Computed values

According to DFT (r2SCAN), the As$_\text{N}$-Zn$_\text{Ga}$ complex in wurtzite gallium nitride [P6$_{3}$mc, hexagonal] (charge -1, atom: Ga with 3 N at 1.94 to 1.95 Å and 1 As at 2.24 Å, 2.2 Å from the defect) has a net Bader charge on Ga in the ground state of 1.38 e and a Bader charge difference Δq of Ga (defective minus pristine crystal) of -0.23 e.